compound  system  functional  remark  result
reaction Zr(CH3NCH2)(N(CH3)2)2(Cp)* → Zr(N(CH3)2)2(Cp)* + CH3NCH2* on Si-terminated ZrSi2(021) (axes c < a < b)  -  rev-vdW-DF2  this method missed its lab check  activation energy from the adsorbed reactant 1.12 eV
c-diindium trioxide  As incorporated on the O sublattice, 1×10²⁰ cm⁻³ defects in the +1 charge state, As displaced from the lattice site on relaxation, without phonon–carrier scattering  PBEsol (partly with r²SCAN force constants) + T-matrix and Boltzmann transport  the same calculation in r2SCAN missed its lab check on dopants that give free carriers  average phonon-defect relaxation rate 1/τ at 0.5 THz, mass mismatch only 0.0045 ns⁻¹; average phonon-defect relaxation rate 1/τ at 1 THz, mass mismatch only 0.074 ns⁻¹; average phonon-defect relaxation rate 1/τ at 1.5 THz, mass mismatch only 0.41 ns⁻¹; average phonon-defect relaxation rate 1/τ at 2 THz, mass mismatch only 1.6 ns⁻¹; average phonon-defect relaxation rate 1/τ at 3 THz, mass mismatch only 5.5 ns⁻¹; average phonon-defect relaxation rate 1/τ at 4 THz, mass mismatch only 8.9 ns⁻¹
gaseous Hf(NMe2)3  name: tris(dimethylamido)hafnium  ωB97M-V//ωB97X-D3(BJ)  not checked against measurements; more diffuse functions might bind the anion more  adiabatic electron affinity EA_ad 0.11 eV; VDE (anion) 0.15 eV
Ga DB (As_2O back-bonded) near Al2O3/GaAs(001) with Ga termination  0.5 Å into the GaAs from interface 2, the lower cation-terminated (001) face of GaAs against Al2O3, total charge 0, reaction: Ga• + HF → Ga-F + H  HISS  one path at one site in one model; the released atom ends up bonded, not free; not checked against measurements  forward energy barrier 0.10 eV; reverse energy barrier 1.44 eV; total-energy change from initial to final state -1.34 eV
RuF3(ads) on RuAl(100) with Al termination and a precoverage of 9.3 Al/nm²  1.07 nm² surface supercell  rev-vdW-DF2  a bond is so stretched that an adsorbate may be little more than its pieces; an adsorbed state may be short-lived  net Bader charge of the adsorbate -3.84 e; adsorption-induced work function change 0.42 eV; highest adsorbate normal-mode frequency (harmonic approximation) 509 cm^-1
an adlayer of atomic Cl on Sc/Si-terminated ScSi(010) (axes c < a < b)  1.16 nm² cell  RPBE//rev-vdW-DF2  not checked against measurements; the surface itself rearranges; the program warned about an electronic state  mean reaction energy per adsorbate for forming the adlayer from Cl2(g), at 8.6 nm⁻² -2.36 eV; mean reaction energy per adsorbate for forming the adlayer from Cl2(g), at 10.3 nm⁻² -2.07 eV
polar orthorhombic (Pca21) ZrO2 with Lu on 12.5% of the cation sites and Nb on 12.5% of the cation sites  zero stress, single Zr24Lu4Nb4O64 SQS, homogeneous polarization switching via Pbcm, O ions crossing the cation planes  GGA-PBEsol  not checked against measurements  energy barrier for polarization reversal 126.4 meV per formula unit; end-point energy difference of the switching path (final minus initial) at fixed dopant arrangement 0.0 meV per formula unit; spontaneous polarization Ps (half the switched charge along c) 66.1 μC/cm²
W(110) (clean surface)  tetrakis(dimethylamido)hafnium adsorbed on a full inhibitor layer of pyrrole (bound by pyrrole → C4H4N* + ½ H2; 4.7 per nm²), 1.48 nm² surface unit cell  transition-state theory on r²SCAN+rVV10  not checked against measurements; with estimated vibrations  Arrhenius desorption activation energy of the intact molecule at 250 °C 1.00 eV; log10 of the pre-exponential for desorption of the adsorbed molecule without reaction, in s⁻¹, at 250 °C 19.1; log10 of the rate coefficient for molecular desorption in s⁻¹ at 150 °C 7.1; log10 of the rate coefficient for molecular desorption in s⁻¹ at 250 °C 9.4; log10 of the rate coefficient for molecular desorption in s⁻¹ at 350 °C 11.0
gas-phase dissociative ionization e⁻ + Si(O)HMe → SiHMe⁺ + O + 2 e⁻  -  ωB97M-V//ωB97X-D3(BJ)  not checked against measurements  thermodynamic threshold energy at 0 K 14.70 eV
Al solute at the Σ9 (221)[1-10] STGB in fcc Ir  on Ir sites, solute coverage 4.51 atoms/nm²  PBEsol + spin-orbit coupling + Landauer transport  the same calculation in r2SCAN missed its lab check on pure metals' clean boundaries; may not be converged  solute-induced increase in specific grain boundary resistance 0.301 fΩ m²; area-specific resistance 0.973 fΩ m²; average probability of electron reflection 64.6 %; areal Landauer conductance 0.6638 ×10¹⁵ S/m²
amorphous InGaZnO4 quenched at 270 K/ps  O atom (bonded to 3 In and 1 Zn at 2.10 to 2.27 Å), sample 1, generated by quenching, no defect introduced  r²SCAN  such values missed their lab check; a learned potential made the glass  ¹⁷O quadrupole coupling constant (C_Q) -3.26 MHz; EFG tensor asymmetry 0.81
the gas-phase reaction SnCl3(NEtMe) → SnCl3 + NEtMe  -  ωB97M-V//PBE0-D3(BJ)  not checked against measurements  bond strength as the dissociation enthalpy at T = 298 K 244.9 kJ mol⁻¹; ΔGr at 298 K and 1 bar 188 kJ mol⁻¹; ΔGr at 500 K and 1 bar 148 kJ mol⁻¹; ΔGr at 700 K and 1 bar 109 kJ mol⁻¹
cyclo[C(CH2CH3)CH2CH2CH2CH2CH2]* → cyclo[C(CH2CH3)CH2CH2CH2CH2CH]* + H* on Ru(10-15)  -  rev-vdW-DF2  this method missed its lab check  activation energy from the adsorbed reactant 0.21 eV
Ge (Fd-3m) with Pb on 3.12% of the Ge sites (1.4×10²¹ cm⁻³)  periodic array of neutral dopants, at the undoped r2SCAN lattice, no spin-orbit coupling, conduction band edge taken at L  LAK on r²SCAN geometries  not checked against measurements  relative conduction band velocity at EF assuming one electron per dopant (doped over undoped, with the dopant-array band-folding correction) 1.01; Bloch character of the unfolded conduction band at the filling level for one electron per dopant atom 96 %; Pb character of the CB (at EF for 1 e⁻ per dopant) 3.4 %; fraction of the conduction band on the replaced host atom prior to doping, at the filling level for one electron per dopant 3.1 %
the aqueous equilibrium [MoO3(OH)]⁻ + HF + H2O ⇌ [MoO3F(H2O)2]⁻  -  ωB97M-V/SMD//B3LYP-D4 with 12 explicit outer waters  not checked against measurements, and ωB97M-V/SMD's mean absolute error on binding constants is 1.8 log units  log K at 25 °C 1.7; standard reaction free energy ΔG° at 25 °C -9.5 kJ mol⁻¹
hydroxylated monoclinic HfO2(-111), with 2.3 terminal OH and 2.3 bridging OH per nm²  surface Hf atom (bonded to 6 O, and to O of the adsorbate; 2.0 Å below the adsorbate-free surface's top heavy atom) beside intact adsorbed acetone, coverage 0.76 per nm²  r²SCAN ΔSCF on r²SCAN+rVV10 geometries  its lab check passed, but had no case like this; a bond of the surface opens; less sure for a transition metal in a compound  Hf 4f7/2 chemical shift referenced to the substrate's own Hf 4f7/2 line -0.02 eV; initial-state contribution to the Hf 4f7/2 core-level shift relative to the substrate peak -0.11 eV; final-state term of ΔEB(Hf 4f7/2) relative to the substrate peak 0.09 eV